First-principles data

1. CoAl3 in P-3m1, (11-20) surface, 8.4 Å film: HSE06 DOS within ~0.2 eV of EF 0.303 states/eV per atom, spin polarization near the Fermi level -2.03 %, highest spin moment of any atom 1.699 μB
2. Al1 Mo1 Rh2 in No. 123, (1 1 0)-oriented surface, 7.9 Å film: r2SCAN+D3(BJ)+SOC DOS within ~0.2 eV of EF 0.727 states/eV per atom
3. Ir3 Rh5 in No. 123, (1 1 0)-oriented surface, 3.8 Å film: PBEsol DOS within ~0.2 eV of EF 2.064 states/eV per atom
4. HfSi2, (0001) film, about 11 Å thick: HSE06 DOS within ~0.2 eV of EF 0.310 states/eV per atom
5. Ir1 Pt1 Rh2 in No. 123, (1 1 0)-oriented surface, 7.6 Å film: r2SCAN+SOC DOS within ~0.2 eV of EF 1.441 states/eV per atom
6. Au2 In1 Pd1 in No. 119: OFR2 DOS within ~0.2 eV of EF 0.394 states/eV per atom, average band velocity magnitude at EF 8.741 10⁵ m/s
7. In2 Ti3, (10-11) surface slab, about 8 Å thick ({411} on the underlying cubic axes): optB86b-vdW DOS within ~0.2 eV of EF 1.314 states/eV per atom, spin polarization near the Fermi level -13.59 %, highest spin moment of any atom 0.764 μB
8. ordered YCuGe0.5Sn0.5 in No. 156, (11-20)-oriented surface, 6.5 Å film: HSE06 DOS within ~0.2 eV of EF 0.329 states/eV per atom
9. Au2 Sn1 Sr1 Zn1 in No. 119, (1 0 0)-oriented surface, 11.0 Å film: r2SCAN DOS within ~0.2 eV of EF 0.443 states/eV per atom
10. N4 Nb1 W2 Zr1 in No. 187, (11-20)-oriented surface, 5.9 Å film: r2SCAN DOS within ~0.2 eV of EF 0.545 states/eV per atom
11. Mo1 Si1 Zr1 in No. 62, (1 0 0)-oriented surface, 3.5 Å film: BLYP DOS within ~0.2 eV of EF 0.957 states/eV per atom
12. Mo1 Ta5 in No. 164: r2SCAN+SOC DOS within ~0.2 eV of EF 1.076 states/eV per atom
13. Ru2Rh in P-3m1, (0001) surface, 12.8 Å film: HSE06 DOS within ~0.2 eV of EF 0.888 states/eV per atom
14. PtAg3 in R-3m, (11-20) surface, 7.0 Å film: HISS (remark: doubtful) DOS within ~0.2 eV of EF 0.243 states/eV per atom
15. Ca1 Ni4 Sn6 in No. 121, (0 0 1)-oriented surface, 14.0 Å film: optB88-vdW DOS within ~0.2 eV of EF 0.486 states/eV per atom
16. Nb1 S3 Te3 W2 in No. 8, ultrathin sheet, 1 layer: HSE06 DOS within ~0.2 eV of EF 0.282 states/eV per atom
17. RuCoNi in C2/m: r2SCAN DOS within ~0.2 eV of EF 1.207 states/eV per atom, spin polarization near the Fermi level -13.24 %, highest spin moment of any atom 1.968 μB
18. As1 N2 S1 Zr4 in No. 187, (11-20)-oriented surface, 8.4 Å film: HSE06 DOS within ~0.2 eV of EF 0.387 states/eV per atom
19. Fe1 Hf1 Mg1 Sc1 in No. 99, (1 1 0)-oriented surface, 10.8 Å film: HSE06 DOS within ~0.2 eV of EF 0.387 states/eV per atom
20. As1 Ni1 Sc2, (010) surface slab, about 9 Å thick (on the ordered crystal's own axes), with Pd for the outermost Ni: r2SCAN DOS within ~0.2 eV of EF 0.550 states/eV per atom, spin polarization near the Fermi level 2.65 %, highest spin moment of any atom 0.227 μB
21. V2Se3 in P21/m: v2-sregTM DOS within ~0.2 eV of EF 0.658 states/eV per atom
22. F6 Pd1 Rb1, (11-20) surface slab, about 8 Å thick (on the ordered crystal's own axes): GAM (remark: doubtful: the average over energy may be far from the value at the Fermi level itself, and can even change the other way) DOS within ~0.2 eV of EF 1.579 states/eV per atom
23. Ir1 Rh4 in No. 166, (10-11)-oriented surface, 4.6 Å film: r2SCAN DOS within ~0.2 eV of EF 1.795 states/eV per atom
24. Fe2 O3 in No. 167: r2SCAN DOS within ~0.2 eV of EF 0.933 states/eV per atom, spin polarization near the Fermi level -34.31 %, highest spin moment of any atom 2.884 μB; vs measured: ordered moment 5 μB (α, corundum, for Fe)
25. In1 Rh8 in No. 139: PBEsol DOS within ~0.2 eV of EF 1.593 states/eV per atom, G_VRH 121.7 GPa, VRH-averaged elastic modulus E 315.1 GPa, elastic tensor component C11 428.7 GPa, elastic tensor component C12 148.0 GPa, elastic tensor component C13 188.4 GPa
26. In1 Ta4 in No. 12: MVS DOS within ~0.2 eV of EF 0.776 states/eV per atom
27. Zr4ZnGaC2 in P-6m2, (11-20) surface, 8.2 Å film: LDA DOS within ~0.2 eV of EF 0.654 states/eV per atom
28. Sc4RhPd2Au in R-3m, (10-10) surface, 5.3 Å film: HSE06 DOS within ~0.2 eV of EF 0.542 states/eV per atom
29. Al1 As2 Hf6 in No. 189, (10-10)-oriented surface, 18.8 Å film: TM DOS within ~0.2 eV of EF 0.679 states/eV per atom
30. Fe4 Mn1 Ni1 in No. 38: LDA DOS within ~0.2 eV of EF 1.519 states/eV per atom, spin polarization near the Fermi level 1.73 %, highest spin moment of any atom 2.368 μB
31. FePtCu in Imm2, (010) surface, 9.1 Å film: HSE06 DOS within ~0.2 eV of EF 0.327 states/eV per atom, spin polarization near the Fermi level -27.99 %, highest spin moment of any atom 3.542 μB
32. RhNiCuGa, (110) film, about 8 Å thick: r2SCAN (remark: doubtful) DOS within ~0.2 eV of EF 0.701 states/eV per atom